Computed values

At the DFT (PBEsol) level, copper (remark: doubtful) shows a mass density of 9.367 g/cc. Experiment gives it a density of 8.92 g/cm³ (fcc, 298 K).
At the DFT (PBEsol) level, IrNiGe [P63/mmc] shows an average volume per atom of 12.7 Å3/atom.